At the r²SCAN level, a Li atom occupying a Fe lattice site in B2 CoFe (on 1 of 16 sublattice sites) shows a substitution energy of 0.7 eV.